Simulation summary

r2SCAN-D4/SMD//B3LYP-D4 with no outer waters run on the aqueous conversion of [Ru(C2H3O2)(OH)3(H2O)2] (octahedral, triplet, ligand bound by 1 carboxyl O) to [Ru(C2H3O2)(OH)3(H2O)] (trigonal bipyramidal, singlet, ligand bound by 1 carboxyl O), balanced by liquid water; ligand, in any protonation state: acetate (remark: not checked against measurements) finished: standard Gibbs free energy change at 25 °C = 5.6 kJ mol⁻¹
PBEsol on HSE06 geometries run on HfO2/SiO2 bilayer on (001) silicon, O vacancy (charge +2; 0.1 Å into the amorphous HfO2 from the SiO2/HfO2 interface nearest the channel's upper face; nearest its centre are O at 0.7 Å, Hf at 2.2 Å and Hf at 2.3 Å) in a stack (remark: atoms' shifts narrowly missed their lab check; one small model of the interface; includes a wider rearrangement of the stack; atoms move off their sites) finished: defect-induced O 1s BE shift in the initial-state approximation (one atom, 3.2 Å from the defect center) = 0.34 eV, defect-induced O 1s BE shift in the initial-state approximation (one atom, 3.3 Å from the defect center) = 0.37 eV, defect-induced Si 2p BE shift in the initial-state approximation (one atom, 3.4 Å from the defect center) = 0.26 eV, defect-induced O 1s BE shift in the initial-state approximation (one atom, 3.6 Å from the defect center) = 0.08 eV
rev-vdW-DF2 run on elementary step *Si2H6 → *SiH3SiH2 + *H on Si-terminated C54-TiSi2(111) in the presence of 10.3 preadsorbed CH3 per nm², cell cross-section 1.36 nm^2 (remark: the layer has a lower arrangement that the search missed; the surface itself rearranges; counts from the reactant's rearranged layer; may include a further rebuilding of the surface; the barrier may be too low, as DFT didn't follow the whole path) finished: Si-H bond length in the transition state (breaking bond) = 2.34 Å, magnitude of the TS imaginary frequency with the slab atoms held fixed = 100 cm^-1, q_Bader(ads) at the TS = -0.68 e, ΔZPE‡ (forward) = -0.08 eV
r2SCAN+rVV10 run on polar orthorhombic ZrO2 (space group 29) with a cation-site Ti fraction of 12.5%, 0% biaxially strained (111) film, disorder represented by a single Zr28Ti4O64 SQS, concerted polarization flip, polar and spacer layers exchanging roles finished: average anion displacement during polarization switching, measured against the cations = 0.530 Å, effective charge per anion over the polarisation reversal path = -1.96 e
HSE06 on r2SCAN geometries run on In-Ga-O in the amorphous phase (In:Ga at. ratio 2:1), H atom (neighbours In at 1.79 Å (which has 4 O), In at 2.27 Å (6 O); nearest O at 2.51 and 2.53 Å) at interstitial H (charge -1; as H on metal; nearest metals In at 1.8 Å, In at 2.3 Å, Ga at 2.5 Å, In at 3.2 Å and Ga at 3.5 Å) (remark: such values missed their lab check, which had only other elements; a learned potential made the glass; usually not the lowest form at this charge) finished: nuclear quadrupole coupling constant C_Q of ²H = 0.046 MHz, EFG tensor asymmetry = 0.33
rev-vdW-DF2 run on reaction Ru(hfac)2(CO)2(g) + Si2H6(g) → Ru(s) + 2 SiH3OC(CF3)(CHC(CF3)(O))(g) + 2 CO(g), hfac: hexafluoroacetylacetonate (remark: this method missed its lab check, putting depositions too far uphill) finished: reaction energy (electronic) = 1.34 eV, reaction Gibbs energy at 200 °C with all gaseous species at partial pressures of 1 bar = -0.50 eV, reaction Gibbs energy at 300 °C with all gaseous species at partial pressures of 1 bar = -0.87 eV, reaction Gibbs energy at 400 °C with all gaseous species at partial pressures of 1 bar = -1.23 eV
HSE06 on r2SCAN geometries run on Ga2O3 in the amorphous phase, Ga atom (bonded to 4 O; 3.96 Å from the defect) at an O vacancy (charge +2; the missing O was bonded to 3 Ga; nearest metals Ga at 1.7 Å, Ga at 2.1 Å, Ga at 2.8 Å, Ga at 3.1 Å and Ga at 3.6 Å) (remark: such values missed their lab check; a learned potential made the glass; includes a lasting rearrangement of the glass) finished: ⁷¹Ga quadrupole coupling constant (C_Q) = 16.2 MHz
LAK on r2SCAN geometries run on AlSb:O (F-43m, N_O = 2.7×10²⁰ cm⁻³, 1.56% of Sb sites), dopants neutral and periodically arranged, cell fixed at undoped r2SCAN+rVV10, Wyckoff site symmetry 3m, no SOC (remark: not checked against measurements) finished: change in energy with doping of the lowest level split from the top of the valence band, for majority spin = -0.064 eV, spectral weight of the lowest level of the split valence band edge (majority spin) = 18 %, ΔE_VBM (doped − undoped, 2nd-lowest sublevel, maj. spin) = -0.018 eV, spectral weight of the second-lowest VBM-derived level (majority spin) = 62 %, majority-spin doping shift of the third-lowest VBM split level = 0.087 eV, spectral weight of the third-lowest component of the split valence band edge, spin majority = 14 %
r2SCAN + transition-state theory with r2SCAN vibrations run on the Si vacancy on Si/W-terminated C11b WSi2(103), ideal cut (remark: this method missed its lab check on pure metals' adatoms; this ideal face wouldn't be stable in equilibrium; may not be converged with the cell's size) finished: log10(δD_s / cm³ s⁻¹) at 100 °C along [010], stoichiometric crystal = -39.4, log10(δD_s / cm³ s⁻¹) at 300 °C along [010], stoichiometric crystal = -29.4, log10(δD_s / cm³ s⁻¹) at 400 °C along [010], stoichiometric crystal = -26.6
r2SCAN run on m-ZrO2, Nb_Zr–Sr_Zr center, most favourable atomic arrangement for each defect charge (remark: its two charges lie on unlike sites or axes; not checked against measurements) finished: trap level Et − Ev (−1/−2) = 3.59 eV, pressure coefficient of the (-1/-2) transition level relative to the valence band maximum = 12 meV/GPa, d[EC − ε(-1/-2)]/dP = -12 meV/GPa
r2SCAN run on In-Zn-O in the amorphous phase (In:Zn at. ratio 1:3), O atom (bonded to 1 In and 3 Zn; 2.73 Å from the defect) at an O vacancy with one H 2.2 Å away (charge -1; as H on metal; the missing O was bonded to 1 In and 3 Zn; the metals nearest to the vacant site are Zn at 1.6 Å, In at 1.9 Å, Zn at 2.1 Å, Zn at 2.2 Å and Zn at 3.2 Å) (remark: not checked against measurements; a learned potential made the glass; the structure isn't a minimum in HSE06; it may ionize in a larger cell; metals trap two of the electrons, and in HSE06 such forms are almost never as stable as charge +1; without the cell's charged background, about 0.2 eV higher per unit of positive charge; with the core hole its sign may differ) finished: initial-state O 1s binding energy relative to the average for oxygen in the defect-free film = 0.19 eV, O 1s binding energy shift without final-state effects, relative to the same atom in the absence of the defect = -0.10 eV
RPBE on rescaled r2SCAN geometries run on tetragonal TaAs in I4_1md, no. 109, unsupported (001) film with a thickness of 0.59 nm, made, 4 atomic layers thick, inequivalent surfaces, Ta-terminated top covered by an ordered hydrogen overlayer at 8.4 atoms nm⁻² (remark: functionals differ widely on its moments) finished: highest atom-resolved magnetic moment = 0.17 Bohr magnetons, minimum atomic magnetic moment m_min (negative when opposite to the largest moment) = 0.00 Bohr magnetons, signed sum of atomic magnetic moments in the 5-atom cell = 0.21 Bohr magnetons
r2SCAN run on h-BN, Al_B–Si_B center, at the measured lattice, charge +1, atom: N with 1 B at 1.41 Å, 1 Si at 1.63 Å and 1 Al at 1.77 Å, 1.6 Å from the defect finished: ground-state Bader charge of N = -2.28 e, N Bader charge variation ΔQ with respect to the perfect lattice = -0.06 e
RPBE-D3(0) on r2SCAN+rVV10 geometries run on single F atom on suspended graphene containing a double vacancy, at the landing position (remark: the spin state depends on the k-mesh) finished: net magnetic moment = 0.00 Bohr magnetons
r2SCAN run on In-Zn-O in the amorphous phase (In:Zn at. ratio 2:1), In atom (neighbours O at 2.09, 2.13 and 2.15 Å; H at 2.02 Å; nearest metal Zn at 2.96 Å; 1.73 Å from the defect) with the most spin in its sphere at an O vacancy with one H 2.7 Å away (charge 0; as H on metal; the missing O was bonded to 3 In; the metals nearest to the vacant site are In at 1.7 Å, Zn at 2.4 Å, In at 2.5 Å, Zn at 2.5 Å and Zn at 3.2 Å) (remark: a learned potential made the glass; the structure isn't a minimum in HSE06; it may ionize in a larger cell; this form is never the stable one in HSE06) finished: l = 0 component of the spin population in the atom's PAW augmentation sphere = 0.106 electrons, p-orbital spin population in the atom's PAW sphere = 0.102 electrons, d-projected spin population within the atomic PAW sphere = 0.004 electrons
harmonic transition-state theory on rev-vdW-DF2 run on SiH4(ads) → SiH3(ads) + H(ads) on CoSi2(110) with mixed Co/Si termination (remark: this method missed its lab check on barriers; it probably has a faster way to split; no saddle, as the path falls straight to the products; a reactant or product has no intact minimum) finished: common logarithm of the rate constant of the back reaction in s⁻¹ per site, at 300 °C and unit coverages = 5.6
ωB97M-V/SMD//B3LYP-D4 with no outer waters run on [Cd(C3H2O4)(OH)(H2O)3]⁻(aq), distorted trigonal bipyramidal, singlet, ligand bound by 1 carboxyl O; ligand, in any protonation state: malonate finished: HOMO eigenvalue = -9.619 eV, energy of the lowest unoccupied molecular orbital (which may be diffuse) = 0.554 eV, gas-to-solution transfer energy (continuum solvent model) = -318.0 kJ mol⁻¹, dipole moment relative to the centre of mass = 10.98 D
r2SCAN run on hexagonal SiC in P6_3mc, no. 186, WZ, (10-10)[-12-10] shear loading, other σij = 0 finished: τ_true at shear strain γ = 21% = 36.4 GPa, τ_true at shear strain γ = 24.5% = 38.9 GPa, τ_true at shear strain γ = 28% = 40.0 GPa, τ_true at shear strain γ = 31.5% = 39.5 GPa, τ_true at shear strain γ = 35% = 37.2 GPa
DLPNO-CCSD(T)/CBS//B3LYP-D4 plus ωB97M-V/SMD solvation with no outer waters run on aqueous-phase ligand exchange [Ag(C3H4N2)(OH)] + C3H3N2⁻ ⇌ [Ag(C3H3N2)2]⁻ + H2O, ligand, in any protonation state: pyrazole (remark: the same calculation in ωB97M-V/SMD missed its lab check; the method's mean absolute error on like measurements is 9.5 log units) finished: lg K for complex formation at 25 °C = 10.8
LAK on r2SCAN geometries run on AlN:O (P63mc, [O] = 3.0×10²¹ cm⁻³, 6.25% of N sites), neutral dopants in a periodic supercell, undoped r2SCAN lattice parameters, without SOC (remark: not checked against measurements; one dopant per cell can't show mixed charge states) finished: free-electron-to-donor ratio n/ND = 1
r2SCAN+rVV10 run on clean Co(0001), Cl atom (in Cl4W; bonded to W, and to Co of the surface; one of 2 alike) of reacted WCl6 (split into Cl4W (on Co) and 2 × Cl (on Co)), θ = 1.19 nm⁻² (remark: other products may be lower) finished: d(Cl–W) = 2.34 Å, Cl–Co(surf) bond length = 2.57 Å, height above the topmost non-hydrogen atom of the adsorbate-free surface = 2.6 Å
r2SCAN run on cubic Cu in Fm-3m, no. 225, substitutional Co-Ti pair (both on Cu sites), 108-site cell, d_pair = 3.60 Å, site-to-site distance 3.57 Å, 4 host neighbors in common finished: change in relaxation volume upon pair formation = -0.1 Å³, maximum host-atom displacement = 0.05 Å, partial charge on cobalt from Bader analysis = 0.20 e, shortest cobalt-copper distance = 2.53 Å, distance of the cobalt atom from its nominal lattice position = 0.01 Å, partial charge on titanium from Bader analysis = 1.39 e
HSE06 run on a C dangling bond (backed by three Si, a C adatom over a second-layer C) with added H near the interface of nitrided SiO2 on the polar faces of 4H-SiC, 0.4 Å into the amorphous SiO2 from interface 1, the Si face, (0001), of 4H-SiC against nitrided SiO2 (remark: one site in one model; the defect moves or rebonds away from this site; this method missed its lab check) finished: Fermi contact term of the C-13 hyperfine interaction on the highest-spin-density atom, charge state +1 = 91.1 MHz
r2SCAN+rVV10 run on initially bare Si(100), with buckled dimers (p(2×2)), after adsorbing 13.5 F per nm², 1.18 nm² cell (remark: a rebuilt layer, which a real surface needn't reach) finished: mean net atomic charge (Bader) before modification, surface Si that gains 2 added F neighbors = 0.10 e, average Bader charge on surface Si atoms with 2 added F, after surface modification = 1.56 e, initial mean bond distance to back-bonded Si neighbors, intact bonds, for surface Si that takes up 2 added F = 2.367 Å, mean Si–Si back-bond length after modification, intact back bonds of surface Si bonded to 2 added F = 2.335 Å